amorphous InGaZnO4, Ga atom (neighbours O at 1.79, 1.85 and 1.89 Å; H at 1.61 Å; nearest metal Ga at 2.99 Å; 1.61 Å from the defect) at an O vacancy holding one H (charge +1; as H on metal; the missing O was bonded to 1 In, 1 Ga and 2 Zn; nearest metals Ga at 1.9 Å, Zn at 2.3 Å, Zn at 2.4 Å, In at 2.5 Å and Zn at 3.2 Å) by r2SCAN ΔSCF (remark: not checked against measurements; a learned potential made the glass; without the cell's charged background, about 0.2 eV higher per unit of positive charge) -> Ga 2p core-level shift (CLS) from the mean Ga binding energy in the pristine film -0.09 eV